First-principles data

H-terminated diamond (111) contacted by Zr2Rh; r²SCAN; specific interface energy γi: 0.76 J m⁻²
H-terminated diamond (110) contacted by TiN; r²SCAN; specific interface energy γi: 0.64 J m⁻²
Ge (100) contacted by V2AlC; r²SCAN; specific interface energy γi: 0.85 J m⁻²
AlGaN2 (0001) contacted by TiH2; r²SCAN; specific interface energy γi: -0.94 J m⁻²
Ag3Sb on ZnO(0001); r²SCAN; specific interface energy γi: 1.08 J m⁻²
BP (001) contacted by Li; r²SCAN; specific interface energy γi: -0.59 J m⁻²
β-Ga2O3 (001) contacted by CuAl2; r²SCAN; specific interface energy γi: -2.64 J m⁻²
SiGe (110) contacted by WB2; r²SCAN; specific interface energy γi: 1.79 J m⁻²
InAlP2 (001) contacted by HfRu; r²SCAN; specific interface energy γi: 0.80 J m⁻²
AlGaN2 (000-1) contacted by PdCoO2; r²SCAN; specific interface energy γi: -2.75 J m⁻²
InP (110) contacted by Ta2C; r²SCAN; specific interface energy γi: 1.05 J m⁻²
Si (111) contacted by VPt; r²SCAN; specific interface energy γi: 0.33 J m⁻²
InAlAs2 (001) contacted by Zr2Cu; r²SCAN; specific interface energy γi: -0.65 J m⁻²
BP (110) contacted by CoSi2; r²SCAN; specific interface energy γi: 1.77 J m⁻²
ZnO (0001) contacted by Ti3AlC2; r²SCAN; specific interface energy γi: -3.45 J m⁻²
Ge (100) contacted by Ta2AlC; r²SCAN; specific interface energy γi: 0.95 J m⁻²
VGe2 on SiGe(110); r²SCAN; specific interface energy γi: 0.95 J m⁻²
CdTe (001) contacted by V3Ge; r²SCAN; specific interface energy γi: 0.99 J m⁻²
AlP (001) contacted by TaSn2; r²SCAN; specific interface energy γi: 1.12 J m⁻²
6H-SiC (000-1) contacted by LaOs2; r²SCAN; specific interface energy γi: 0.82 J m⁻²
6H-SiC (0001) contacted by Ta; r²SCAN; specific interface energy γi: 0.85 J m⁻²
GaP (110) contacted by Pd; r²SCAN; specific interface energy γi: -1.73 J m⁻²
ZnS (110) contacted by Gd; r²SCAN; specific interface energy γi: -4.33 J m⁻²
BP (001) contacted by Eu; r²SCAN; specific interface energy γi: -1.89 J m⁻²
Ho on AlAs(001); r²SCAN; specific interface energy γi: -2.11 J m⁻²
Si (110) contacted by CaSi, with segregated Be; r²SCAN; specific interface energy γi: 0.68 J m⁻²
AlGaSb2 (110) contacted by Y3Si5; r²SCAN; specific interface energy γi: -0.15 J m⁻²
InGaP2 (110) contacted by TiCr2; r²SCAN; specific interface energy γi: 0.12 J m⁻²
3C-SiC (100) contacted by HfAl3; r²SCAN; specific interface energy γi: 2.24 J m⁻²
Si (111) contacted by NiSi2, with segregated Pt; r²SCAN; specific interface energy γi: -0.23 J m⁻²
ZnO (0001) contacted by NbZn3; r²SCAN; specific interface energy γi: 1.07 J m⁻²
ZnO (0001) contacted by RhIn; r²SCAN; specific interface energy γi: 1.35 J m⁻²